When vanadium disulfide (space group Pa$\bar{3}$, No. 205) (AFM ↑↑↓↓) is calculated with PBEsol, the largest spin moment on one atom is 2.153 μB and the energy relative to the parallel start is 61.91 meV per V atom.
When fergusonite gadolinium niobate (+3% (001) biaxial strain, out-of-plane dimension fixed) is calculated with r²SCAN, the largest spin moment on one atom is 6.950 μB, the energy relative to the unstrained cell is 18.39 meV/atom and the mean in-plane stress, positive in tension is 7.114 GPa.
When Cu4MnNiGe2S8 (space group Amm2) is calculated with HSE06, the largest spin moment on one atom is 4.364 μB.
We ran HSE06 on VTe2 (space group P63mc) (+0.75% biaxial strain in the (0001) plane) and found that its largest spin moment on one atom is 1.802 μB.
When U$_{3}$ReO$_{12}$ (space group Im$\bar{3}$m, No. 229) (+2.25% (110) biaxial strain, out-of-plane dimension fixed) is calculated with LDA+U, the largest spin moment on one atom is 0.822 μB.
When KYFeCl$_{6}$ (space group P312, No. 149) is calculated with CAM-B3LYP, the largest spin moment on one atom is 3.655 μB.
When LiFeC$_{2}$O$_{6}$ (space group R$\bar{3}$, No. 148) is calculated with r²SCAN (remark: not the ground state), the largest spin moment on one atom is 4.108 μB.
We ran PBEsol on GdVO4 (space group I41/amd) (-1.5% biaxial strain in the (100) plane) and found that its largest spin moment on one atom is 6.781 μB, its energy relative to the unstrained cell is 6.972 meV/atom and its mean in-plane stress, positive in tension is -5.290 GPa.
When SrVF$_{6}$ (space group R$\bar{3}$m, No. 166) (alternating spin-up and spin-down (10$\bar{1}$1) planes) is calculated with TASK, the largest spin moment on one atom is 1.045 μB.
We ran HSE06 on CaNiO$_{2}$ (space group P4/mmm, No. 123) (at 4 GPa) and found that its largest spin moment on one atom is 0.001 μB.
When Ag$_{2}$CuF$_{4}$ (space group Cmce, No. 64) (+1% (001) biaxial strain, out-of-plane dimension fixed) is calculated with PBEsol+U+D3(BJ), the largest spin moment on one atom is 0.726 μB.
We ran LAK on NaCrHfTe4 (space group Cm) and found that its largest spin moment on one atom is 3.278 μB.
When CoCrRhSe$_{4}$ (space group Cm, No. 8) (↑↑↓ spin order) is calculated with r²SCAN, the largest spin moment on one atom is 2.824 μB.
When Ba$_{3}$FeTa$_{2}$O$_{9}$ (space group P$\bar{3}$m1, No. 164) (-3% (0001) biaxial strain) is calculated with r²SCAN, the largest spin moment on one atom is 3.668 μB and the mean in-plane stress, positive in tension is -10.50 GPa.
We ran HSE12s on ordered NiS$_{0.5}$Se$_{0.5}$ (space group P$\bar{4}$m2, No. 115) (at the lattice parameters of Pt$_{2}$SSe) (remark: doubtful) and found that its largest spin moment on one atom is 0.011 μB.
We ran PBEsol on CaNiO (space group P4$_{2}$/mmc, No. 131) (at the lattice parameters of CaNiN) and found that its largest spin moment on one atom is 0.000 μB, its Poisson's ratio (Hill average) is 0.295, its longitudinal speed of sound in a polycrystal is 6.269 km/s, its transverse speed of sound in a polycrystal is 3.381 km/s and its elastic Debye temperature is 462.7 K.
When MnZnGa4O8 (space group F-43m) is calculated with mBJ, the largest spin moment on one atom is 4.487 μB.
When NaMnSnO4 (space group Cmcm) is calculated with r²SCAN, the largest spin moment on one atom is 3.770 μB.
When Na$_{2}$MnSnTe$_{4}$ (space group P$\bar{4}$, No. 81) is calculated with DD-PBE0, the largest spin moment on one atom is 4.231 μB and the median energy of the optical transitions is 3.670 eV.
When Cs$_{2}$MnCl$_{5}$Br (space group I4mm, No. 107) (↑↑↓ spin order) is calculated with HSE12s, the largest spin moment on one atom is 3.559 μB and the energy relative to the parallel start is -2.184 meV per Mn atom.
We ran HSE06 on LaNiO$_{6}$Br (space group P312, No. 149) (parallel spins) and found that its largest spin moment on one atom is 1.678 μB.
We ran r²SCAN on Ag$_{2}$FeSnS$_{4}$ (space group Fmm2, No. 42) (-1% (001) biaxial strain) and found that its largest spin moment on one atom is 3.276 μB.
We ran HSE06 on Mg$_{2}$CoPN$_{4}$ (space group I$\bar{4}$2m, No. 121) and found that its largest spin moment on one atom is 2.883 μB.
We ran PBEsol on ZrV2Te4 (space group Cm) and found that its largest spin moment on one atom is 2.010 μB.
When GeTiSe3 (space group R-3) (at 4.5 GPa) is calculated with HSE06+D3(BJ) (remark: doubtful: a missing or small moment may come from starting with too little spin, or none), the largest spin moment on one atom is 0.002 μB.
We ran HSE06 on HfTaTi$_{2}$O$_{8}$ (space group C2/m, No. 12) (+1.5% (001) biaxial strain) and found that its largest spin moment on one atom is 0.462 μB.
We ran TASK on NdMgPO (space group R$\bar{3}$m, No. 166) and found that its largest spin moment on one atom is 2.887 μB.
When UCoGa$_{5}$ (space group P4/mmm, No. 123) is calculated with HSE06, the largest spin moment on one atom is 2.380 μB.
We ran v2-sregTM on CoPt4Fe3 (space group I4/mmm) (remark: not the ground state) and found that its largest spin moment on one atom is 3.106 μB.
When SnReS$_{4}$ (space group C2/m, No. 12) (at 2 GPa) is calculated with HISS, the largest spin moment on one atom is 1.978 μB.
We ran r²SCAN on KNi3F10 (space group I-42m) and found that its largest spin moment on one atom is 2.130 μB.
When double perovskite La$_{2}$FeCoO$_{6}$ (space group R$\bar{3}$, No. 148) ([0001] axis strained by -2.25%, remaining dimensions unchanged) is calculated with BLYP, the largest spin moment on one atom is 3.524 μB.